Calculated properties

## Al$_{4}$Rh$_{3}$ in R$\bar{3}$m
r2SCAN+D4, for the best-conducting or the mean polarisation results
remark: above a zero of ε1 at 3.23 eV that is too damped to count
lowest plasmon excitation energy (polarization-averaged or polarized along the best-conducting direction): 20.04 eV

## NiCoLa$_{4}$ in P2$_{1}$/m
r2SCAN, quasi-harmonic to first order results
α$_{V}$/3 at room temperature (r2SCAN): 7.2 ppm/K
r2SCAN average linear TEC in the range 300–1000 K: 7.5 ppm/K
r2SCAN Grüneisen parameter γ at room temperature: 0.59
r2SCAN thermal pressure coefficient at room temperature: 0.84 MPa/K